We ran HSE06 on r2SCAN geometries on a Zn atom (bonded to 4 O; 3.40 Å from the defect) at interstitial H (charge -1; as H on metal; nearest metals Zn at 1.7 Å, Ga at 1.8 Å, Ga at 3.0 Å, Zn at 3.3 Å and Ga at 3.3 Å) in amorphous phase of InGaZnO<sub>4</sub> (3 K/ps quench) (remark: such values missed their lab check; a learned potential made the glass; usually not the lowest form at this charge; includes a lasting rearrangement of the glass) and found that its electric quadrupole interaction constant C_Q(⁶⁷Zn) is 34.3 MHz.